Calculated properties

Crystal & Space group & System & Method & Result \\
\hline
Ra$_3$TiTa$_4$O$_{15}$(001) surface & Pc & - & r2SCAN & γ$_{surf}$ 0.9 J/m^2 \\
Mg$_2$SnSiP$_4$ & I-4 & - & HSE06 & magnetization M 0.0 μB/atom \\
Ag$_2$InGaO$_4$ & P-3m1 & - & HSE06 & BTE-calculated κ$_{latt}$ in the direction of easiest heat flow at 300 K (DFT-HSE06) 16.43 W m-1 K-1 \\
SnW2O8 & P2/c & (010) surface & r2SCAN & ionization potential (IP) 9.2 eV \\